- Y₂Cu₂Ga intermetallic (space group Cmmm): r2SCAN average volume per atom 20 Å³/atom
- Pd₈SbSe₂ (space group C2/m): r2SCAN average volume per atom 16 Å³/atom
- Ti₂Ir₂SiGe (space group P6̄m2): vdW-DF-cx average volume per atom 15 Å³/atom
- TaNbSnTe₆ (tantalum niobium tin telluride) (space group Cm): r2SCAN+rVV10 average volume per atom 29 Å³/atom
- Pd₈Au intermetallic (space group I4/mmm): PBEsol average volume per atom 15 Å³/atom
- TaV₃Pt₄ intermetallic (space group Fmm2): r2SCAN+D3(BJ) average volume per atom 14 Å³/atom
- HfNb₂TiO₈ (hafnium niobium titanium oxide) (space group Cmm2): PBEsol average volume per atom 12 Å³/atom
- SrZnBiH (strontium zinc bismuth hydride) (space group P3m1): PBEsol average volume per atom 22 Å³/atom
- NaCl-type AlP: r2SCAN average volume per atom 16 Å³/atom
- Ba₃Bi₂S₈ (barium bismuth sulfide) (space group P3̄m1): PBEsol+D3(BJ) average volume per atom 27 Å³/atom
- Nb₅W₃ intermetallic (space group P4/mmm): r2SCAN average volume per atom 17 Å³/atom
- Zr₂VGe₆ (zirconium vanadium germanide) (space group C222): r2SCAN average volume per atom 17 Å³/atom
- Pb2HgS3 (space group C2/m): PBEsol average volume per atom 24 Å³/atom
- Ta₁₆AgAu intermetallic (space group C2/m): EAM (force field) average volume per atom 18 Å³/atom
- Cs₂CuAuCl₂Br₄ (space group I4/mmm): PBEsol average volume per atom 30 Å³/atom
- Cu₄CoSnSiS₇ (space group P1): HSE06 (remark: not the ground state) average volume per atom 19 Å³/atom
- Au₄Ga₃ intermetallic (space group Fmm2): PBEsol average volume per atom 17 Å³/atom
- NiCu₃Al₄ intermetallic (space group Cmmm): PBEsol average volume per atom 13 Å³/atom
- Hg₅SeTe₄ (space group I4̄): PET-MAD-S 1.6 (machine-learned potential) average volume per atom 34 Å³/atom
- Sc2Zr6SO (space group Fm-3m): AM05 average volume per atom 20 Å³/atom
- Al₂ScCd intermetallic (space group I4/mmm): r2SCAN average volume per atom 19 Å³/atom
- HfZn₃AlGa₂ intermetallic (space group C2/m): PBEsol average volume per atom 17 Å³/atom
- Ti2N2Se (space group C2/m): r2SCAN average volume per atom 13 Å³/atom
- Ca3Cu6As3SbP2 (space group P31m): r2SCAN average volume per atom 19 Å³/atom